DFT results

Task: estimate the HSE06 on r2SCAN+rVV10 geometries result for a SnS2-supported HfSSe layer (Se-Hf-S upward) in AbC AcB registry (stacking notation starts at the bottom, capitals mark anions, common in-plane lattice imposed on the layers) (remark: not checked against measurements).
Answer: theoretical band gap 1.3 eV

Task: estimate the HSE06 on r2SCAN+rVV10 geometries result for a BP–MoSSe bilayer in AbA Ba stacking, with BP on the S face of MoSSe (Se-Mo-S from the bottom) (stacking notation starts at the bottom, capitals mark anions, common in-plane lattice imposed on the layers) (remark: not checked against measurements).
Answer: theoretical band gap 1.3 eV